Task: estimate the DFT (r2SCAN) result for O at the coincidence interface of Rh(111) with O-terminated α-quartz SiO2(0001) (one solute atom per 0.81 nm², matched at 13:4 surface cells, rotated by 13.9°, SiO2 strained by -1.5% and -1.5%) (remark: not checked against measurements; an idealized interface, with no sites tried inside the SiO2).
Answer: solute binding energy at the most stable site relative to an interstitial site in bulk Rh, negative if bound -2.04 eV

Task: estimate the r2SCAN+rVV10 result for a gain peak (mostly the antisymmetric C-H stretch of CH3 bonded to In) in the infrared difference spectrum (after less before, reacting groups only, field normal to the surface, 20 cm-1 line width) of the step O-H* + InMe3 → O-InMe2* + CH4 on hydroxylated α-cristobalite SiO$_{2}$(101) (single silanols, 4.9 OH/nm²) (1.6 nm² cell) (remark: not checked against measurements; the product may have lower forms).
Answer: IR intensity increase ΔI per cell, as one line of the same peak height 7.9 km/mol

Task: estimate the PBE0-D3(BJ) result for gaseous AlCl2(iPr-amd) (iPr-amd: N,N'-diisopropylacetamidinato).
Answer: μ 6.36 D, ε$_{HOMO}$ -6.74 eV, calculated HOMO/LUMO gap, ΔE$_{H}$-L 6.19 eV, zero-point vibrational correction 653.4 kJ mol⁻¹, standard molar entropy at 298 K 555 J/(mol K) and harmonic ν̃ of the most intense IR band 1569 1/cm

Q: What does r2SCAN+rVV10 give for the etch step (*Ge)(*GeH)(*Si)Si(OH) + H2O(g) → (*GeH)(*Si)Si(OH)2 + *GeH (H2O breaking the Si-Ge back bond) on Si0.5Ge0.5(100)-(2×1), with one H on each dimer atom (at the Si that starts bonded to O at 1.66, Si at 2.36, Ge at 2.40 and Ge at 2.47 Å, whose 2.40 Å bond breaks, 1.22 nm² cell) (remark: this method missed its lab check on barriers; one random arrangement of the alloy)?
A: The E$_{act}$ (adsorbed reactants → TS) is 1.47 eV, the transition state energy E$_{TS}$ referenced to the free reactants is 0.95 eV and the E$_{a}$ (reverse) is 1.17 eV.

Task: estimate the transition-state theory on optB88-vdW//r2SCAN+rVV10 result for the reaction [C2H3O2]* + HfCl4 → Cl* + [C2H3O2]HfCl3* at a full inhibitor layer of acetic acid (bound by AcOH → C2H3O2* + ½ H2; 6.8 per nm²), less one molecule per cell, on bare Co(0001) slab (1.47 nm² cell, gas at 10 Pa) (remark: not checked against measurements; from a constrained structure, not a true saddle; the product can fall back, so it assumes a further step that takes 1 s; with estimated vibrations).
Answer: log10 of the net turnover frequency in s⁻¹ at 150 °C, neglecting competing reactions -1.8, log10 of the net turnover frequency in s⁻¹ at 250 °C, neglecting competing reactions -1.5 and log10 of the net turnover frequency in s⁻¹ at 350 °C, neglecting competing reactions -1.2

Task: estimate the rev-vdW-DF2//r2SCAN+rVV10 result for SiH2Cl2 adsorbed on fluorinated rutile SnO2(110), with 4.7 terminal F and 4.7 bridging F per nm² (coverage 0.78 per nm², intact) (remark: not checked against measurements; depends on the slab's thickness; at best metastable, as a reacted form is lower in r2SCAN+rVV10).
Answer: adsorbate binding energy E$_{b}$ (more negative = stronger binding) -0.30 eV

Task: estimate the LAK ΔSCF on r2SCAN geometries result for an O atom (of a hydroxyl; neighbours Zn at 1.98 Å (which has 4 O), In at 2.15 Å (5 O), In at 2.49 Å (6 O); H at 1.020 Å; 1.02 Å from the defect) at interstitial H (charge +1; as a hydroxyl; nearest metals Zn at 2.3 Å, Ga at 2.5 Å, In at 2.6 Å, Zn at 2.8 Å and In at 2.9 Å) in low-density amorphous InGaZnO$_{4}$ (5.53 g/cm³) (remark: a learned potential made the glass; without the cell's charged background, about 0.2 eV higher per unit of positive charge).
Answer: O 1s binding energy relative to the average for oxygen in the defect-free film 1.39 eV

Task: estimate the optB88-vdW//rev-vdW-DF2 result for bond scission in adsorbed OC(O)C(O)O to give 2 CO$_{2}$* on Cu(111) (remark: the same calculation in rev-vdW-DF2 missed its lab check).
Answer: E$_{a}$ from the adsorbed reactant 0.71 eV

Task: estimate the DFT (r2SCAN) result for interstitial H next to interstitial H in zinc-blende InP (F-43m) (charge 0, atom: P with 4 In at 2.55 to 2.58 Å, 3.0 Å from the defect).
Answer: ground-state Bader charge of P -0.82 e and defect-induced change in the Bader charge on phosphorus 0.00 e

Q: What does ωB97M-V//ωB97X-D3(BJ) give for gaseous ZrCl2(NMe2)2 (name: dichlorobis(dimethylamido)zirconium)?
A: The energy change of the cation on relaxation from the neutral geometry is -0.67 eV.

Q: What does ωB97M-V/SMD//B3LYP-D4 give for the intermediate in the aqueous oxidation of the Ge-Ge bond of Ge(OH)3-GeH3 (a cluster model of germanium) by H2O2 (3 further explicit waters, etchant at 1 mol/L, multistep oxidation; at this point: adduct)?
A: The Wiberg bond order between the central Ge and the leaving Ge is 0.89, the IAO-derived charge of the germanium center is 1.33 e and the IAO atomic charge on the departing Ge atom is 0.24 e.

Task: estimate the harmonic transition-state theory on RPBE//rev-vdW-DF2 result for the decomposition of surface-bound Mo(OH)Cl$_{4}$ to surface-bound MoOCl$_{4}$ and hydrogen adatom on Mo(321).
Answer: lg(k$_{fwd}$/s⁻¹) at 200 °C 6.5, lg(k$_{fwd}$/s⁻¹) at 300 °C 7.7, lg(k$_{fwd}$/s⁻¹) at 400 °C 8.6 and log10 of the reverse rate constant in s⁻¹ at 300 °C, per site at unit coverages -2.3

Q: What does CCSD(T)//PBE0-D3(BJ) give for the gas-phase reaction SiHMe(OEt)2 + HF → SiMeF(OEt)2 + H2 (remark: not checked against measurements; the barrier from the reactants' complex may be much higher)?
A: The ΔH^‡ at 298 K for one step, referenced to isolated reactants is 106.9 kJ mol⁻¹.

Q: What does DFT (r2SCAN) give for Ti on Si's site in β-Si3N4 (P63/m) (charge 0)?
A: The mean Bader charge on 4 N atoms at 1.9 Å from the defect centre is -2.06 e, the mean Bader charge on 3 Si atoms at 3.0 Å from the defect centre is 3.09 e, the Bader charge of one N atom 3.0 Å from the defect center is -2.31 e, the mean Bader charge on 5 Si atoms at 3.1 Å from the defect centre is 3.09 e, the Bader charge of one N atom 3.2 Å from the defect center is -2.31 e and the Bader charge of one N atom 3.4 Å from the defect center is -2.31 e.

Task: estimate the rev-vdW-DF2//r2SCAN+rVV10 result for CO$_{2}$/fluorinated α-Al$_{2}$O$_{3}$(0001) (15.3 bridging F nm⁻²) (coverage 0.73 per nm², intact) (remark: not checked against measurements).
Answer: adsorbate binding energy E$_{b}$ (more negative = stronger binding) -0.14 eV

Task: estimate the r2SCAN + Boltzmann transport with a constant relaxation time result for ZrBr (R-3m) (r2SCAN structure) (remark: this method missed its lab check on Hall coefficients for a constant mean free path; without dispersion, so weakly bound layers or chains may lie too far apart; its Fermi surface is small, so slight doping could change this greatly; it has a gap, or nearly one, in some functional, so may be no metal; the mean Hall coefficient's sign depends on the scattering that is assumed; so anisotropic that a polycrystal's value can lie far from the mean; numerically unsure, as it hardly conducts in one direction).
Answer: initial slope dρ_H/dB of the ordinary Hall resistivity for B ∥ a at 295 K (negative if electron-like) -32.2 ×10⁻¹⁰ m³/C, R$_{H}$ (ordinary, B → 0, B ∥ c, T = 295 K, negative if electron-like) 427 ×10⁻¹⁰ m³/C and ordinary R$_{H}$ at 295 K (low-field limit, directional average, negative if electron-like) 121 ×10⁻¹⁰ m³/C

Task: estimate the PBE0-D3(BJ)//ωB97X-D3(BJ) result for gaseous InCl(OEt) (name: chloro(ethoxo)indium) (remark: not checked against measurements).
Answer: vertical ionization energy 8.48 eV, vertical electron affinity (VEA) 2.20 eV, electron affinity E(optimized neutral) − E(optimized anion) 2.86 eV and vertical detachment energy of the anion 3.25 eV

Task: estimate the r2SCAN molecular dynamics result for one impact of a neutral 25 eV H atom on bare monoclinic HfO2(-111) (incident along the normal, aimed at a point 0.1 Å from the highest Hf atom, on a line that passes 1.69 Å from O at the top and 0.10 Å from Hf 0.9 Å below the top, slab at 0 K, depths below the host's highest atom, negative above it) (remark: one trajectory, not a mean).
Answer: instantaneous penetration depth of the projectile at 0.1 fs -2.81 Å, instantaneous penetration depth of the projectile at 1 fs -2.18 Å, instantaneous penetration depth of the projectile at 1.9 fs -1.55 Å, instantaneous penetration depth of the projectile at 2.9 fs -0.92 Å, instantaneous penetration depth of the projectile at 3.8 fs -0.30 Å and instantaneous penetration depth of the projectile at 4.7 fs 0.07 Å

Task: estimate the DFT-LDA result for tetragonal (P42/nmc) Hf0.5Zr0.5O2 with Al on 6.25% of the cation sites and compensating vacancies on 1.56% of the O sites (clamped to the polar phase's (111) plane at 0% biaxial strain, in its own lowest orientation, one quasi-random Hf15Zr15Al2O63 cell) (remark: the same calculation in r2SCAN+rVV10 missed its lab check; the tetragonal cell is distorted, and is tetragonal only on average).
Answer: energy above the polar Pca2_1 film 10.2 meV per formula unit

Q: What does hybrid DFT (HSE06) give for an As-on-N substitution in AlN (in its lowest form at each charge) (remark: the spin is unsure; not checked against measurements)?
A: The (+2/+1) charge transition level above the VBM at -1.5% hydrostatic volume change is 0.599 eV, the (+2/+1) charge transition level above the VBM at +1.5% hydrostatic volume change is 0.578 eV, the CTL (+2/+1) referenced to the valence band edge, +2% in-plane biaxial strain on (001) is 0.341 eV, the ε(+2/+1) − E$_{VBM}$ for the lowest-energy orientation under [100] uniaxial stress at -1% strain is 0.692 eV and the ε(+2/+1) − E$_{VBM}$ for the lowest-energy orientation under [100] uniaxial stress at +1% strain is 0.578 eV.

Q: What does scalar-relativistic r2SCAN give for a free pair of neutral manganese and rubidium atoms (lowest electronic state found, spin-unrestricted) (remark: spin-contaminated, so the true ground state's may differ)?
A: The excess of α over β electrons at an interatomic distance of 1.4 Å is 0.00, the excess of α over β electrons at an interatomic distance of 2.2 Å is 4, the excess of α over β electrons at an interatomic distance of 2.4 Å is 4, the excess of α over β electrons at an interatomic distance of 2.6 Å is 4, the excess of α over β electrons at an interatomic distance of 2.8 Å is 4 and the excess of α over β electrons at an interatomic distance of 3 Å is 4.

Task: estimate the PBE0-D3(BJ)//ωB97X-D3(BJ) result for the gas-phase dissociative electron attachment e⁻ + GaCl2(NEtMe) → GaCl2 + NEtMe⁻ (remark: not checked against measurements).
Answer: E$_{th}$ (thermochemical, 0 K) 2.49 eV

Q: What does PBEsol + Landauer transport give for the asymmetric 61.9° grain boundary (1 -5 5)/(-7 -1 1) (Σ17) in fcc Ir (remark: the same calculation in r2SCAN missed its lab check)?
A: The RA is 0.475 fΩ m², the average electron reflection coefficient, incident from the (1 -5 5) grain is 49.0 %, the average electron reflection coefficient, incident from the (-7 -1 1) grain is 49.6 % and the Landauer G/A is 1.038 ×10¹⁵ S/m².

Q: What does DFT (r2SCAN) give for Pca2₁ Hf$_{0.5}$Zr$_{0.5}$O$_{2}$ with 6.25% Y on cation sites, compensated by vacancies on 1.56% of O sites ((111) film at +2% biaxial strain, one quasi-random Hf15Zr15Y2O63 cell, uniform polarization reversal with oxygen crossing the cation planes, through Pbcm) (remark: the same calculation in r2SCAN+rVV10 missed its lab check; real films switch at far lower fields)?
A: The intrinsic coercive field from max. dE/dP along the path, forward switching is 19.0 MV/cm and the intrinsic E$_{c}$ from the steepest slope of the path (backward) is 17.6 MV/cm.

Q: What does hybrid DFT (HSE06) give for O at an interstitial site in amorphous In-Ga oxide (In:Ga = 3:1 at. ratio) (at a site where it rests at charge 0 as a peroxide ion, with O bonded to Ga at 2.04 Å, In at 2.14 Å, and O bonded to In at 2.16 Å, In at 2.32 Å, In at 2.40 Å) (remark: a learned potential made the glass; not checked against measurements, and a related check on crystals missed; the RPA puts such levels lower in energy; one site in one model)?
A: The (0/2-) thermodynamic transition level below the conduction band edge is 0.46 eV.

Q: What does LAK on r2SCAN geometries give for an O atom (bonded to 2 In and 1 Ga; 3.04 Å from the defect) at an O vacancy holding two H (charge +2; as one H on metal and a hydroxyl; the missing O was bonded to 4 In; nearest metals In at 2.0 Å, In at 2.2 Å, In at 2.3 Å, In at 2.5 Å and Ga at 3.5 Å) in a-InGaZnO (In:Ga:Zn = 3:1:2) (remark: such values missed their lab check; a learned potential made the glass; includes a lasting rearrangement of the glass)?
A: The NQCC C_Q for ¹⁷O is 4.06 MHz.

Q: What does HSE06 on r2SCAN geometries give for 3C-SiC (space group F-43m) doped with 1.5×10²¹ cm⁻³ Bi occupying 3.12% of the Si sites (periodic array of neutral dopants, at the undoped r2SCAN lattice, no spin-orbit coupling) (remark: not checked against measurements)?
A: The number of delocalised electrons contributed per dopant is 1 and the calculated host bandgap before doping is 2.223 eV.

Task: estimate the optB88-vdW//rev-vdW-DF2 result for splitting of chemisorbed SiF$_{3}$CH$_{3}$ into adsorbed SiF$_{2}$CH$_{3}$ and a fluorine adatom on Si-terminated NiSi$_{2}$(111) (remark: not checked against measurements).
Answer: ΔE of reaction with adsorbates at infinite separation -0.41 eV

Q: What does HSE06 at r2SCAN's lattice give for a S-on-As substitution neighboring a Si-on-As substitution in GaAs (charge 0, Cs symmetry, local vibrational mode: the 2nd highest of 3)?
A: The harmonic vibrational frequency (64-site supercell, single k-point) is 409 1/cm.

Q: What does DFT (PBEsol) give for lanthanum-doped Al$_{0.67}$Sc$_{0.33}$N, hexagonal BN-like polymorph with planarity enforced, 16.7% cation-site doping (clamped to the wurtzite phase's (0001) plane at +2% biaxial strain, one quasi-random Al24Sc16La8N48 cell) (remark: not checked against measurements)?
A: The lattice parameter a is 3.488 Å and the c-axis lattice parameter is 4.661 Å.

Q: What does r2SCAN+rVV10 give for MoSe$_{2}$ (4 ML, layer sequence AbA BcB CbC BcB) (sites lettered from the bottom, anions in capitals) (remark: not checked against measurements)?
A: The layer-projected weight of the conduction band minimum (CBM) on layer 1 from the bottom is 15 %, the layer-projected weight of the conduction band minimum (CBM) on layer 2 from the bottom is 34 %, the layer-projected weight of the conduction band minimum (CBM) on layer 3 from the bottom is 37 % and the layer-projected weight of the conduction band minimum (CBM) on layer 4 from the bottom is 14 %.

Q: What does PBE0-D3(BJ)//ωB97X-D3(BJ) give for dissociative electron attachment to gas-phase Si$_{3}$H$_{8}$ yielding H⁻ and SiH(SiH$_{3}$)$_{2}$ (remark: not checked against measurements)?
A: The E$_{th}$ (thermochemical, 0 K) is 2.90 eV.